Simulation summary

Q: What does r2SCAN give for an O vacancy decorated with H and F near the interface of amorphous Al2O3 on amorphous InGaZnO4 (6.4 Å into the amorphous InGaZnO4 from interface 1) (remark: one site in one model; this method missed its lab check)?
A: The O-H bond length (charge state +2) is 0.973 Å, the harmonic O-H stretch wavenumber (charge state +2) is 3578 cm-1, the anharmonic O-H stretch wavenumber (charge state +2) is 3360 cm-1, the harmonic O-D stretch wavenumber (charge state +2) is 2605 cm-1 and the anharmonic O-D stretch wavenumber (charge state +2) is 2489 cm-1.

Task: estimate the r2SCAN result for H-decorated O vacancy near the interface of amorphous HfO2 on amorphous InGaZnO4 (0.0 Å into the amorphous HfO2 from interface 1) (remark: one site in one model; the passivant doesn't stay bonded at the defect; its depth differs with its charge; this method missed its lab check).
Answer: O-H bond length (charge state +3) 0.997 Å, harmonic O-H stretch wavenumber (charge state +3) 3081 cm-1, anharmonic O-H stretch wavenumber (charge state +3) 2676 cm-1, harmonic O-D stretch wavenumber (charge state +3) 2243 cm-1 and anharmonic O-D stretch wavenumber (charge state +3) 2035 cm-1

Task: estimate the r2SCAN result for Si on Ga's site with added H near the interface of amorphous Al2O3 on amorphous InGa3Zn2O8 (2.0 Å into the amorphous InGa3Zn2O8 from interface 1) (remark: one site in one model; the passivant doesn't stay bonded at the defect; its depth differs with its charge; this method missed its lab check).
Answer: O-H bond length (charge state +2) 1.006 Å, harmonic O-H stretch wavenumber (charge state +2) 2897 cm-1, anharmonic O-H stretch wavenumber (charge state +2) 2416 cm-1, harmonic O-D stretch wavenumber (charge state +2) 2109 cm-1 and anharmonic O-D stretch wavenumber (charge state +2) 1865 cm-1

Q: What does r2SCAN give for Al on Ga's site with added H near the interface of amorphous SiO2 on amorphous InGaZnO4 (model 2) (2.3 Å into the amorphous InGaZnO4 from interface 1) (remark: one site in one model; this method missed its lab check)?
A: The O-H bond length (charge state +1) is 0.963 Å, the harmonic O-H stretch wavenumber (charge state +1) is 3772 cm-1, the anharmonic O-H stretch wavenumber (charge state +1) is 3591 cm-1, the harmonic O-D stretch wavenumber (charge state +1) is 2746 cm-1 and the anharmonic O-D stretch wavenumber (charge state +1) is 2649 cm-1.

Task: estimate the r2SCAN result for tungsten in place of indium plus added hydrogen close to where amorphous Al2O3 meets the (001) surface of bixbyite-phase In2O3 (3.7 Å into the bixbyite In2O3 from interface 1) (remark: one site in one model; the passivant doesn't stay bonded at the defect; this method missed its lab check).
Answer: O-H bond length (charge state +4) 0.976 Å, harmonic O-H stretch wavenumber (charge state +4) 3537 cm-1, anharmonic O-H stretch wavenumber (charge state +4) 3317 cm-1, harmonic O-D stretch wavenumber (charge state +4) 2575 cm-1 and anharmonic O-D stretch wavenumber (charge state +4) 2458 cm-1